| Formula | Space group | Functional | Remark | LuTaO<sub>4</sub>–ScTaO<sub>4</sub> mixing energy (C2/m endmembers as reference) [meV/atom] |
|---|---|---|---|---|
| LuScTa<sub>2</sub>O<sub>8</sub> | Cm | LDA | doubtful: it includes the strain energy of another functional's geometry | 8.607 |